Simulation summary

We ran DFT-r2SCAN on monoclinic Ge2Li4MgS7 (Cc) and found that its main component Vzz of the EFG tensor at Mg is 0.54 ×10²¹ V/m², its quadrupole asymmetry parameter for magnesium is 0.25, its absolute value of the nuclear quadrupole coupling constant of magnesium is 2.62 MHz and its highest pure quadrupole resonance frequency of magnesium is 0.776 MHz.

When hexagonal LaSi3V (P6_3/mmc) is calculated with DFT-r2SCAN, the formation energy is -0.6 eV atom⁻¹.